Simulation summary

Crystal; Symmetry; Case; Method; Remark; Result
rhombohedral LaFeAl2O6; R3, No. 146; O-site F (site 1 of 2), x_F = 4.17%; optB88-vdW; not the ground state; "net spin moment of the cell 19 μB; largest spin moment on one atom 3.969 μB"
tetragonal NbPd; P4/mmm, No. 123; (110) surface plane, 9.8 Å thick film; DFT-LDA; -; work function 4.5 eV